Computed values

Crystal, Space group, System, Theory, Remark, Result
Rb2ScInO4, P-3m1, -, hybrid DFT (HSE06), -, theoretical min. direct gap 4.21 eV
trigonal Al3SiCN3, "P3m1, #156", Sc_Si center, "r2SCAN, against HSE06's band edges", -, acceptor level above the VBM 1.41 eV; deepest defect level measured from the nearest band edge 1.41 eV
"cubic (3C) SiC with aluminum doping of 10^16.5 cm⁻³, grown at 1200 °C and anion share 0.9", -, -, HSE06 defect energies in mass action, an upper limit, common logarithm of the compensating charge per cubic centimetre 12
tetragonal CsReRuP2, "I-4m2, #119", -, DFT-PBE, -, formation energy per atom -0.4 eV atom⁻¹
monoclinic Y2O2(TeO3), "P21/m, #11", -, DFT (r2SCAN), -, crystal density 5.16 g/cm^3; ΔE vs. competing phases 42 meV per atom; cohesion energy 5.96 eV atom⁻¹
three-coordinated O vacancy next to the Si dopant in the polar phase of HfO2 (Δμ(O) = −3 eV), -, -, "VASP (PBEsol, Makov-Payne)", -, relaxation energy of the first added electron 1.33 eV; vertical trap depth of the first electron 2.65 eV; U parameter of the defect centre -0.492 eV; binding energy E_b 1.06 eV
Pt/InP(110) interface with an interlayer of 2 atomic layers of MgSe, -, -, our DFT code (PBE), -, Schottky barrier to the conduction band 1.18 eV; decimal logarithm of the density of states at the middle of the band gap 13.27 per eV and cm²; work of separation 1.04 J m⁻²
TlGaF6, R-3, -, DFT (r2SCAN), -, formation energy per atom -2.4 eV atom⁻¹